Computed values

Calculations on hexagonal CdTe (from an initial WZ structure) with PBEsol+D3(BJ) yield an elastic constant C33 of 73.78 GPa, an elastic constant C44 of 9.97 GPa, a Poisson's ratio (Voigt–Reuss–Hill average) of 0.385, an aggregate compressional wave velocity VP of 3.215 km/s, a transverse wave speed cT in a polycrystalline solid of 1.391 km/s and a Debye temperature ΘD from the average sound velocity of 145.5 K. Measurements on CdTe (F-43m) find a Debye temperature of 160.8 K (from elastic constants, limit T to 0 K). Measurements on CdTe (zincblende, F-43m) find a Poisson's ratio of 0.41, a longitudinal speed of sound of 3.4 km/s (300 K) and a transverse speed of sound of 1.7 km/s (300 K). With DFT-PBEsol, we obtain for Y2AlN3 (space group P63mc) an elastic constant C33 of 144.6 GPa and an elastic constant C44 of 53.29 GPa.